crystal	space group	method	remark	result
C2/c Nb2O5(100) on R-3 CaPdF6(01-12)	-	r2SCAN+rVV10	-	work of separation 0.937 J/m²; shortest distance across 2.18 Å; interface dipole -0.246 eV
Al0.125Ga0.875As0.8125P0.1875/GaAs0.375P0.625 on GaAs0.625P0.375(001)	-	HSE06 + SOC	-	electron barrier from the first layer into the second 0.0501 eV; hole barrier from the first layer into the second 0.134 eV; theoretical first layer's gap 1.72 eV; theoretical second layer's gap 1.91 eV
cubic ScPd3(100)/fluorite ThO2(111) interface, fit 3	-	r2SCAN+rVV10	this method failed a lab check: work of separation	work of separation 1.23 J/m²
orthorhombic RuP2(010)/hexagonal CuAlO2(11-20) interface, fit 3	-	r2SCAN+rVV10	-	work of separation 1.10 J/m²; shortest distance across 2.37 Å; interface dipole 0.264 eV
In0.25Al0.25Ga0.5P/Al0.9375Ga0.0625As0.125P0.875 on GaP(001)	-	HSE06 + SOC	-	electron barrier from the first layer into the second -0.335 eV; hole barrier from the first layer into the second 0.406 eV; theoretical first layer's gap 2.01 eV; theoretical second layer's gap 2.08 eV
ScPO4(100)–Pd(111) interface	-	r2SCAN+rVV10	-	spacing 2.00 Å
hexagonal TiSe(10-10)/InSe(0001) (P63/mmc) contact	-	r2SCAN+rVV10 with HSE06 band edges	this method failed a lab check: a barrier's change between two metals on one substrate	electron barrier -0.359 eV; hole barrier 1.48 eV
cubic CdTe(110)/cubic CaTe(100) interface	-	r2SCAN+rVV10	-	work of separation 0.422 J/m²; shortest distance across 2.99 Å; interface dipole 0.843 eV
WC-type ZrTe(10-11)/tetragonal MgF2(100) contact, fit 4	-	r2SCAN+rVV10 with HSE06 band edges	this method failed a lab check: a barrier's change between two metals on one substrate	electron barrier 1.57 eV; hole barrier 8.06 eV
SnO/HfNCl bilayer	-	r2SCAN+rVV10 with HSE06 band edges	-	electron barrier from the lower sheet into the upper 1.95 eV
AlGeTe3	R-3, rhombohedral	DFT-HSE06	-	theoretical least direct gap 1.83 eV; theoretical band gap with spin-orbit coupling 1.48 eV
TaSi2 on SiGe(001)	-	r2SCAN with HSE06 band edges	-	electron barrier 0.723 eV; hole barrier 0.311 eV
MAX-phase Ti2AlN(0001)/fcc Cu(111) interface	-	r2SCAN+rVV10	-	work of separation 4.40 J/m²; shortest distance across 2.46 Å; contact potential -0.0299 eV
L21 Co2MnSn(111)/GaSe(0001) (P63/mmc) interface	-	r2SCAN+rVV10	-	shortest distance across 2.37 Å; interface dipole 0.0491 eV
face-centered cubic Ag(111)/hexagonal NaO(10-10) interface	-	r2SCAN+rVV10	-	shortest distance across 2.42 Å; interface dipole 1.94 eV
cubic Sc3InN(110)/fcc Cu(110) interface	-	r2SCAN+rVV10	-	work of separation 2.86 J/m²; shortest distance across 2.48 Å; contact potential -1.63 eV
orthorhombic LaRh(010)/cubic SrO(100) interface	-	r2SCAN+rVV10	this method failed a lab check: work of separation	work of separation 0.705 J/m²
Mo2CuAl5	P4/mmm	DFT-r2SCAN	-	density 5.59 g/cm³; energy above competing phases 50 meV/atom; cohesive energy 4.45 eV/atom; states at Fermi level 0.10 per eV per atom
As3Ni4Sn	P-6m2, hexagonal	DFT-r2SCAN	-	net moment 0.00 μB/atom
α-Cr2O3(0001) covered by cubic CdS(111)A	-	r2SCAN+rVV10 with HSE06 band edges	-	valence offset (film less substrate) 0.492 eV; conduction offset (film less substrate) -1.94 eV
tetragonal MgF2(100) covered by monoclinic SrNb2O6(010), fit 2	-	r2SCAN+rVV10 with HSE06 band edges	-	valence offset (film less substrate) 2.65 eV; conduction offset (film less substrate) -2.47 eV
Pnma LaGaO3(001) on Pm-3m Na3OCl(110)	-	r2SCAN+rVV10	-	work of separation 0.725 J/m²; shortest distance across 2.10 Å; interface dipole 1.50 eV
hexagonal Sm(0001)/orthorhombic YBO3(100) contact	-	r2SCAN+rVV10 with HSE06 band edges	this method failed a lab check: a barrier's change between two metals on one substrate; 4f levels left out	electron barrier 2.20 eV; hole barrier 4.91 eV
Ba0.5Pb0.5SnO3/La0.5Bi0.5In0.25Lu0.75O3 on SrZrO3(001)	-	a dielectric-dependent hybrid + SOC	-	hole barrier from the first layer into the second -0.881 eV; theoretical first layer's gap 3.02 eV; theoretical second layer's gap 4.02 eV